Computed values

rev-vdW-DF2 predicts that the reaction SiF(CH3)2* → Si(CH3)2* + F* on W(110) has a breaking Si-F bond distance at the TS of 2.33 angstrom, an imaginary frequency of the transition state (magnitude, rigid slab) of 161 cm^-1, a net atomic Bader charges summed over the adsorbate in the transition state of -0.65 e and a zero-point vibrational energy correction to the forward reaction barrier of -0.03 eV.

rev-vdW-DF2 gives the reaction SiF4* → SiF3* + F* on Ni/Si-terminated NiSi(111) a breaking Si-F bond distance at the TS of 1.70 angstrom, an imaginary frequency of the transition state (magnitude, rigid slab) of 81 cm^-1, a net atomic Bader charges summed over the adsorbate in the transition state of -0.40 e and a zero-point vibrational energy correction to the forward reaction barrier of -0.04 eV.